Q: What does DFT (r2SCAN) give for Tl2SnTeO6 (P-31c)?
A: The Tl s-orbital contribution to the top of the valence band is 48 %.

Q: What does r²SCAN+rVV10 give for CsCl-type thallium monochloride?
A: The Tl s-orbital contribution to the top of the valence band is 35 %.